First-principles data

We ran DFT-HSE06 on Ag2HgBr2I2 [P1] and found that its calculated E<sub>g</sub> (direct) is 2.361 eV, its G<sub>Hill</sub> is 4.78 GPa, its Hill Young's modulus E<sub>H</sub> is 12.51 GPa, its Poisson's ratio (Hill) is 0.308, its longitudinal sound velocity v<sub>l</sub> (polycrystalline) is 1.794 km/s and its polycrystalline shear wave velocity is 0.944 km/s.

When C14H10N2 [P21/c] (at 2 GPa) is calculated with rVV10, the calculated E<sub>g</sub> (direct) is 2.416 eV.

When Ge<sub>3</sub>SeTe<sub>2</sub> [Pmmn] (uniaxial [100] strain of +2.4%, laterally clamped) is calculated with DFT-HSE06, the calculated E<sub>g</sub> (direct) is 0.760 eV.

When Ge<sub>2</sub>BiNbO<sub>6</sub> [R3] is calculated with DFT-HSE06, the calculated E<sub>g</sub> (direct) is 3.086 eV and the directionally averaged hole effective mass (harmonic mean) is 0.703 m0.

We ran HSE06+D3 on C14H12F4At2N2 [P21/c] and found that its calculated E<sub>g</sub> (direct) is 4.154 eV.

We ran TASK on Pb<sub>2</sub>MoWO<sub>8</sub> [I-4] (in the unit cell of Ba<sub>2</sub>MoWO<sub>8</sub>) and found that its calculated E<sub>g</sub> (direct) is 4.394 eV.

We ran DFT-PBEsol on CaLa2ZrO6 [R3] (on the lattice of CaY2ZrO6) and found that its calculated E<sub>g</sub> (direct) is 4.542 eV.

We ran DFT-HSE06 on ScHfTaO<sub>6</sub> [P-31c] (-2.25% biaxial (0001) strain at constant perpendicular cell length) and found that its calculated E<sub>g</sub> (direct) is 5.532 eV, its energy relative to the unstrained structure is 22.12 meV atom⁻¹ and its mean in-plane stress σ<sub>∥</sub> (positive = tensile) is -13.47 GPa.

When Cd<sub>2</sub>As<sub>3</sub>I [C2/c] (+2% biaxial (010) strain at constant perpendicular cell length) is calculated with DFT-PBEsol, the calculated E<sub>g</sub> (direct) is 1.052 eV.

When Ge2Sn3ZnO6 [P4mm] (at 1 GPa) is calculated with evGW@r2SCAN, the calculated E<sub>g</sub> (direct) is 1.885 eV.

When PN<sub>2</sub>Cl<sub>5</sub> [P1] is calculated with GW (G0W0@HSE06), the calculated E<sub>g</sub> (direct) is 7.052 eV.

When Cs4Mg2Cd2Sb3As [Fmm2] is calculated with DFT-HSE06, the calculated E<sub>g</sub> (direct) is 0.928 eV.

We ran TASK on CaInI<sub>3</sub> [R3m] and found that its calculated E<sub>g</sub> (direct) is 4.990 eV.

When CaH2S2 [P-3m1] (on the lattice of SrH2S2) is calculated with rVV10, the calculated E<sub>g</sub> (direct) is 3.208 eV.

When BaPb<sub>2</sub>Te<sub>3</sub> [P-3m1] (-0.5% biaxial strain parallel to (0001)) is calculated with GW (G0W0@HSE06), the calculated E<sub>g</sub> (direct) is 1.993 eV and the median optical excitation energy is 3.601 eV.

We ran HSE06+D3 on C<sub>7</sub>H<sub>6</sub>N<sub>4</sub>S<sub>3</sub> [P-1] and found that its calculated E<sub>g</sub> (direct) is 2.846 eV.